DFT results

Task: estimate the DFT-LDA result for monoclinic BaTa2Se5S [Cm] (remark: doubtful: it includes the strain energy of another functional's geometry).
Answer: energy of mixing from BaTa2S6 and BaTa2Se6 in the C2/m structure 4.536 meV/atom